First-principles data

Q: What does scalar-relativistic CCSD(T) give for the manganese–tantalum neutral-atom pair in isolation (lowest electronic state obtained, classical binary collision, repulsive part of the potential only, energy in the centre-of-mass frame) (remark: not checked against measurements; less sure, as one determinant describes the pair poorly)?
A: The diffusion cross-section Q⁽¹⁾ at E = 100 eV is 3.78 Å², the diffusion cross-section Q⁽¹⁾ at E = 300 eV is 2.53 Å², the diffusion cross-section Q⁽¹⁾ at E = 1000 eV is 1.50 Å² and the diffusion cross-section Q⁽¹⁾ at E = 3000 eV is 0.831 Å².

Q: What does scalar-relativistic LDA give for the selenium–gold neutral-atom pair in isolation (lowest electronic state obtained, classical binary collision, repulsive part of the potential only, energy in the centre-of-mass frame) (remark: not checked against measurements)?
A: The diffusion cross-section Q⁽¹⁾ at E = 100 eV is 4.79 Å², the diffusion cross-section Q⁽¹⁾ at E = 300 eV is 3.19 Å², the diffusion cross-section Q⁽¹⁾ at E = 1000 eV is 1.83 Å² and the diffusion cross-section Q⁽¹⁾ at E = 3000 eV is 1.01 Å².

Q: What does scalar-relativistic PBE0 give for the niobium–bismuth neutral-atom pair in isolation (lowest electronic state obtained, classical binary collision, repulsive part of the potential only, energy in the centre-of-mass frame) (remark: not checked against measurements)?
A: The diffusion cross-section Q⁽¹⁾ at E = 100 eV is 5.89 Å², the diffusion cross-section Q⁽¹⁾ at E = 300 eV is 3.72 Å², the diffusion cross-section Q⁽¹⁾ at E = 1000 eV is 2.11 Å² and the diffusion cross-section Q⁽¹⁾ at E = 3000 eV is 1.17 Å².

Q: What does scalar-relativistic CCSD(T) give for the boron–copper neutral-atom pair in isolation (lowest electronic state obtained, classical binary collision, repulsive part of the potential only, energy in the centre-of-mass frame) (remark: not checked against measurements)?
A: The diffusion cross-section Q⁽¹⁾ at E = 100 eV is 1.79 Å², the diffusion cross-section Q⁽¹⁾ at E = 300 eV is 1.02 Å², the diffusion cross-section Q⁽¹⁾ at E = 1000 eV is 0.456 Å² and the diffusion cross-section Q⁽¹⁾ at E = 3000 eV is 0.184 Å².

Q: What does scalar-relativistic MP2 give for the oxygen–silver neutral-atom pair in isolation (lowest electronic state obtained, classical binary collision, repulsive part of the potential only, energy in the centre-of-mass frame) (remark: not checked against measurements)?
A: The diffusion cross-section Q⁽¹⁾ at E = 100 eV is 2.75 Å², the diffusion cross-section Q⁽¹⁾ at E = 300 eV is 1.64 Å², the diffusion cross-section Q⁽¹⁾ at E = 1000 eV is 0.841 Å² and the diffusion cross-section Q⁽¹⁾ at E = 3000 eV is 0.385 Å².

Task: estimate the scalar-relativistic PBE0 result for the chlorine–lanthanum neutral-atom pair in isolation (lowest electronic state obtained, classical binary collision, repulsive part of the potential only, energy in the centre-of-mass frame) (remark: not checked against measurements).
Answer: diffusion cross-section Q⁽¹⁾ at E = 100 eV 4.74 Å², diffusion cross-section Q⁽¹⁾ at E = 300 eV 2.83 Å², diffusion cross-section Q⁽¹⁾ at E = 1000 eV 1.39 Å² and diffusion cross-section Q⁽¹⁾ at E = 3000 eV 0.679 Å²

Task: estimate the scalar-relativistic Hartree-Fock result for the krypton–lead neutral-atom pair in isolation (lowest electronic state obtained, classical binary collision, repulsive part of the potential only, energy in the centre-of-mass frame) (remark: not checked against measurements).
Answer: diffusion cross-section Q⁽¹⁾ at E = 100 eV 5.71 Å², diffusion cross-section Q⁽¹⁾ at E = 300 eV 3.55 Å², diffusion cross-section Q⁽¹⁾ at E = 1000 eV 2.00 Å² and diffusion cross-section Q⁽¹⁾ at E = 3000 eV 1.09 Å²

Q: What does scalar-relativistic PBE0 give for the oxygen–indium neutral-atom pair in isolation (lowest electronic state obtained, classical binary collision, repulsive part of the potential only, energy in the centre-of-mass frame) (remark: not checked against measurements)?
A: The diffusion cross-section Q⁽¹⁾ at E = 100 eV is 2.98 Å², the diffusion cross-section Q⁽¹⁾ at E = 300 eV is 1.75 Å², the diffusion cross-section Q⁽¹⁾ at E = 1000 eV is 0.873 Å² and the diffusion cross-section Q⁽¹⁾ at E = 3000 eV is 0.398 Å².

Q: What does scalar-relativistic ωB97M-V give for the fluorine–tellurium neutral-atom pair in isolation (lowest electronic state obtained, classical binary collision, repulsive part of the potential only, energy in the centre-of-mass frame) (remark: not checked against measurements)?
A: The diffusion cross-section Q⁽¹⁾ at E = 100 eV is 3.25 Å², the diffusion cross-section Q⁽¹⁾ at E = 300 eV is 1.98 Å², the diffusion cross-section Q⁽¹⁾ at E = 1000 eV is 0.968 Å² and the diffusion cross-section Q⁽¹⁾ at E = 3000 eV is 0.450 Å².

Q: What does scalar-relativistic CCSD(T) give for the nickel–selenium neutral-atom pair in isolation (lowest electronic state obtained, classical binary collision, repulsive part of the potential only, energy in the centre-of-mass frame) (remark: not checked against measurements; less sure, as one determinant describes the pair poorly)?
A: The diffusion cross-section Q⁽¹⁾ at E = 100 eV is 3.58 Å².

Q: What does scalar-relativistic PBE0 give for the arsenic–mercury neutral-atom pair in isolation (lowest electronic state obtained, classical binary collision, repulsive part of the potential only, energy in the centre-of-mass frame) (remark: not checked against measurements)?
A: The diffusion cross-section Q⁽¹⁾ at E = 100 eV is 4.89 Å², the diffusion cross-section Q⁽¹⁾ at E = 300 eV is 3.21 Å², the diffusion cross-section Q⁽¹⁾ at E = 1000 eV is 1.82 Å² and the diffusion cross-section Q⁽¹⁾ at E = 3000 eV is 1.00 Å².

Task: estimate the scalar-relativistic PBE0 result for an isolated La⁰–La⁰ atom pair (lowest electronic state obtained, classical binary collision, repulsive part of the potential only, energy in the centre-of-mass frame) (remark: not checked against measurements).
Answer: diffusion cross-section Q⁽¹⁾ at E = 100 eV 6.43 Å², diffusion cross-section Q⁽¹⁾ at E = 300 eV 4.00 Å², diffusion cross-section Q⁽¹⁾ at E = 1000 eV 2.15 Å² and diffusion cross-section Q⁽¹⁾ at E = 3000 eV 1.15 Å²

Task: estimate the scalar-relativistic LDA result for an isolated pair of neutral Rb and Os atoms (lowest electronic state found, classical scattering by the repulsive part of the potential, by centre-of-mass energy) (remark: not checked against measurements).
Answer: diffusion cross-section Q⁽¹⁾ at E = 100 eV 4.92 Å², diffusion cross-section Q⁽¹⁾ at E = 300 eV 3.23 Å², diffusion cross-section Q⁽¹⁾ at E = 1000 eV 1.86 Å² and diffusion cross-section Q⁽¹⁾ at E = 3000 eV 1.03 Å²

Q: What does scalar-relativistic ωB97M-V give for an isolated pair of neutral Ga and Tl atoms (lowest electronic state found, classical scattering by the repulsive part of the potential, by centre-of-mass energy) (remark: not checked against measurements)?
A: The diffusion cross-section Q⁽¹⁾ at E = 100 eV is 4.84 Å², the diffusion cross-section Q⁽¹⁾ at E = 300 eV is 3.16 Å², the diffusion cross-section Q⁽¹⁾ at E = 1000 eV is 1.77 Å² and the diffusion cross-section Q⁽¹⁾ at E = 3000 eV is 0.981 Å².

Q: What does scalar-relativistic r2SCAN give for the magnesium–argon neutral-atom pair in isolation (lowest electronic state obtained, classical binary collision, repulsive part of the potential only, energy in the centre-of-mass frame) (remark: not checked against measurements)?
A: The diffusion cross-section Q⁽¹⁾ at E = 100 eV is 3.12 Å², the diffusion cross-section Q⁽¹⁾ at E = 300 eV is 1.56 Å², the diffusion cross-section Q⁽¹⁾ at E = 1000 eV is 0.706 Å² and the diffusion cross-section Q⁽¹⁾ at E = 3000 eV is 0.287 Å².

Task: estimate the scalar-relativistic CCSD(T) result for the gold–mercury neutral-atom pair in isolation (lowest electronic state obtained, classical binary collision, repulsive part of the potential only, energy in the centre-of-mass frame) (remark: not checked against measurements; less sure, as one determinant describes the pair poorly).
Answer: diffusion cross-section Q⁽¹⁾ at E = 300 eV 4.08 Å²